CsPSSe2 [Immm], (110) slab, film 5.7 angstroms in thickness
functional: HISS
calculated band-gap energy: 3.16 eV

SrHN [Cmcm], (010) surface, 12.6 Å film
functional: HSE
calculated band-gap energy: 1.65 eV

CaLaCuTe3 [P2_1/m], (010) slab, film 8.6 angstroms in thickness
functional: LDA
calculated band-gap energy: 1.22 eV

CuGa2AsTe2 [I-4m2], (100) surface, 8.3 Å film
functional: r²SCAN
remark: doubtful: the gap is so narrow that the bands may be crossed or inverted
calculated band-gap energy: 0.14 eV

Hf2Ta2NbC5 [I4/mmm], (110) slab, film 9.0 angstroms in thickness
functional: HSE
calculated band-gap energy: 0.00 eV

ordered PbS0.75Se0.25 [P2_1/m], (010) slab, film 10.5 angstroms in thickness
functional: HSE
calculated band-gap energy: 1.31 eV

La2Ti2O7, (110) film, about 12 Å thick (on the ordered crystal's own axes), with S for the outermost O
functional: HISS
calculated band-gap energy: 4.86 eV

GdGa2 [P6/mmm], (11-20) slab, film 6.3 angstroms in thickness
functional: GGA-PBEsol
calculated band-gap energy: 0.00 eV

Sn3S4Se2 [R3], 2D slab, 3 layers thick
functional: GW (G₀W₀@r²SCAN)
calculated band-gap energy: 2.18 eV

HfSn2SiO8 [Immm], (001) slab, film 10.0 angstroms in thickness
functional: HSE
calculated band-gap energy: 3.19 eV

WCo8 [I4/mmm], (001) slab, film 3.5 angstroms in thickness
functional: r²SCAN
calculated band-gap energy: 0.00 eV

La2TaN3O [Immm], (100) slab, film 5.9 angstroms in thickness
functional: HISS
calculated band-gap energy: 1.69 eV

CsRbCaCl4 [I4mm]
functional: r²SCAN
calculated band-gap energy: 5.67 eV

SrGa2O4 [Fd-3m]
functional: HSE
calculated band-gap energy: 3.80 eV
expt.: SrGa2O4 (phase not stated): optical gap = 4.7 eV (optical absorption)

PdAg5 [Cmmm], (100) surface, 6.1 Å film
functional: HSE
calculated band-gap energy: 0.00 eV

Pb2CdSnTe4 [R3m], (11-20) slab, film 11.2 angstroms in thickness
functional: HISS
calculated band-gap energy: 1.15 eV